At the r2SCAN level, CdKFBrCl (space group Pm) (Pm order with 43% unlike pairs) shows an energy relative to the Pm order with 57% unlike pairs of 1.569 meV/atom.